Simulation summary

Ba3Cu2O5 (Immm) by BEEF-vdW -> density of states within about 0.2 eV of the Fermi level 0.225 states/eV per atom
RuRh4Pt4 (I4/mmm) by PBEsol -> density of states within about 0.2 eV of the Fermi level 1.479 states/eV per atom, shear modulus (Hill average) 139.8 GPa, Young's modulus (Hill average) 362.4 GPa, elastic constant C11 493.9 GPa, elastic constant C12 170.5 GPa, elastic constant C13 220.9 GPa
orthorhombic Ag2Te3 (Immm, no. 71) by MS-B86bl -> density of states within about 0.2 eV of the Fermi level 0.276 states/eV per atom
Ta2Pt4Ni3, (001)-oriented slab, approximately 8 Å thick, indexed in the unit cell of the ordered structure by LDA (VWN) -> density of states within about 0.2 eV of the Fermi level 0.976 states/eV per atom
Ba2Pd6GaAl (R-3) by r²SCAN -> density of states within about 0.2 eV of the Fermi level 0.239 states/eV per atom
trigonal LaAu2ZnGa2 (10-10) surface (P-3m1, no. 164), 11.4 Å thick film by r2SCAN+SOC -> density of states within about 0.2 eV of the Fermi level 0.528 states/eV per atom
ScRuIn (P-62m) by PBEsol -> density of states within about 0.2 eV of the Fermi level 0.825 states/eV per atom, shear modulus (Hill average) 19.92 GPa, Young's modulus (Hill average) 56.76 GPa, elastic constant C11 168.4 GPa, elastic constant C12 157.2 GPa, elastic constant C13 93.73 GPa
tetragonal La2Zn2In (P4/mbm, no. 127) by r2SCAN+SOC -> density of states within about 0.2 eV of the Fermi level 0.858 states/eV per atom
tetragonal CaZn2Si2 (100) surface (I4/mmm, no. 139), 8.3 Å thick film by r2SCAN+D3(BJ)-ATM (remark: doubtful) -> density of states within about 0.2 eV of the Fermi level 0.290 states/eV per atom
tetragonal YSc2Pd3 (110) surface (P4/mmm, no. 123), 9.4 Å thick film by BEEF-vdW -> density of states within about 0.2 eV of the Fermi level 0.679 states/eV per atom
orthorhombic PdNi2P (Cmcm, no. 63) by PBEsol -> density of states within about 0.2 eV of the Fermi level 0.430 states/eV per atom
tetragonal IrCoGa2 (110) surface (P4/mmm, no. 123), 8.3 Å thick film by HISS -> density of states within about 0.2 eV of the Fermi level 0.201 states/eV per atom, spin polarisation near the Fermi level 17.08 %, largest spin moment on one atom 1.861 μB
tetragonal FeCo8 (100) surface (I4/mmm, no. 139), 7.4 Å thick film by HSE06 (remark: doubtful: the run may have ended in a false, metastable or unconverged electronic or spin state) -> density of states within about 0.2 eV of the Fermi level 0.248 states/eV per atom, spin polarisation near the Fermi level -19.18 %, largest spin moment on one atom 3.187 μB
monoclinic VPd2NiGe2 (100) surface (P2_1/m, no. 11), 12.4 Å thick film by HSE06 -> density of states within about 0.2 eV of the Fermi level 0.423 states/eV per atom
tetragonal Au2Zn2In (100) surface (P4/mbm, no. 127), 3.9 Å thick film by PBEsol+SOC -> density of states within about 0.2 eV of the Fermi level 0.384 states/eV per atom
Hf2TiGe2 (P4/mbm), (101) surface, 9.8 Å film by LDA -> density of states within about 0.2 eV of the Fermi level 1.004 states/eV per atom
orthorhombic SrZnGa (100) surface (Imm2, no. 44), 6.9 Å thick film by PBEsol -> density of states within about 0.2 eV of the Fermi level 0.680 states/eV per atom
Mn2ZnC, (11-20) film, about 8 Å thick (on the ordered crystal's own axes) by r²SCAN -> density of states within about 0.2 eV of the Fermi level 0.485 states/eV per atom, spin polarisation near the Fermi level -33.30 %, largest spin moment on one atom 2.911 μB
tetragonal Ir3Zn (100) surface (I4/mmm, no. 139), 7.6 Å thick film by PBEsol -> density of states within about 0.2 eV of the Fermi level 0.969 states/eV per atom
tetragonal Pd4Cu (110) surface (I4/mmm, no. 139), 7.7 Å thick film by PBEsol -> density of states within about 0.2 eV of the Fermi level 1.626 states/eV per atom
V8Au (I4/mmm), (101) surface, 11.6 Å film by HSE06 -> density of states within about 0.2 eV of the Fermi level 0.778 states/eV per atom
orthorhombic Pt4Pd5Zn (110) surface (Pmmm, no. 47), 4.5 Å thick film by HSE06 -> density of states within about 0.2 eV of the Fermi level 0.760 states/eV per atom
tetragonal Rh3Ni4 (001) surface (I4/mmm, no. 139), 12.2 Å thick film by LDA -> density of states within about 0.2 eV of the Fermi level 2.047 states/eV per atom, spin polarisation near the Fermi level -20.87 %, largest spin moment on one atom 0.623 μB
orthorhombic Hf4O (010) surface (Fdd2, no. 43), 13.9 Å thick film by HSE06 -> density of states within about 0.2 eV of the Fermi level 0.539 states/eV per atom